crystal	space group	theory	formation enthalpy [eV per atom]
WMo₂S₂Te₄	P3m1, No. 156	PET-OMAD-S+D3(BJ) (machine-learned potential)	-0.43